Calculated properties

At the transition-state theory on r2SCAN+rVV10 (no better than guessing on published processes) level, the initial uptake of tricarbonyl(trimethylenemethane)ruthenium after the inhibitor butanal (100 Pa; a layer with a one-molecule gap in each cell wherever it stays) on clean (100) face of TiN versus amorphous Si3N4 carrying 4.3 NH2 and 4.3 NH groups per square nanometer (precursor supplied at 10 Pa) (remark: this method missed its lab check on sticking probabilities; first steps on ideal surfaces, not a film's selectivity; one patch of a glass that a learned potential made; the limits are for a further step that takes 1 s or no time; the slab has a lower form; this approach missed its lab check on selectivity; uptake on TiN(100) is rough) shows a lower bound on log10 of the TiN(100):Si3N4 uptake-rate ratio at 150 °C of -17.8, a lower bound on log10 of the TiN(100):Si3N4 uptake-rate ratio at 250 °C of -14.8, a lower bound on log10 of the TiN(100):Si3N4 uptake-rate ratio at 350 °C of -12.7, an upper limit of log10 of the uptake rate on TiN(100) over that on Si3N4 at 150 °C of -13.8, an upper limit of log10 of the uptake rate on TiN(100) over that on Si3N4 at 250 °C of -9.7 and an upper limit of log10 of the uptake rate on TiN(100) over that on Si3N4 at 350 °C of -8.5.